First-principles data

| Crystal | Symmetry | Method | Remark | Formation enthalpy [eV per atom] |
|---|---|---|---|---|
| Pb3Ge2Te5 | R-3m | PET-OMat-S (machine-learned potential) | - | -0.26 |
| La2CuP2Se | P-6m2 | r2SCAN meta-GGA | doubtful: it includes the strain energy of another functional's geometry | -1.06 |
| BaTiAg2Sb4 | P4mm | DFT-LDA | - | -0.34 |
| Cd3In2GeO8 | Cm | revPBE+D3(BJ) | doubtful: it includes the strain energy of another functional's geometry | -1.29 |
| As2SeTe2 | C2/m | PBE+D4 | - | 0.01 |
| InGa2N3 | P3m1 | r2SCAN meta-GGA | - | -0.39 |
| ScNbTe4 | P-6m2 | DFT-LDA | - | -0.59 |
| PrCrSe3 | Pm-3m | DFT (PBEsol) | - | -0.85 |
| W4S7Se | Cm | MACE-MPA-0+D3(BJ) (machine-learned potential) | - | -0.91 |
| BaCo2CN | Fmmm | DFT-LDA | doubtful: it includes the strain energy of another functional's geometry | -0.26 |
| PbGeSSe | Pmc21 | MACE-MPA-0 (machine-learned potential) | - | -0.39 |
| MoRuSe2Te2 | P2/m | PET-OMat-S (machine-learned potential) | - | -0.21 |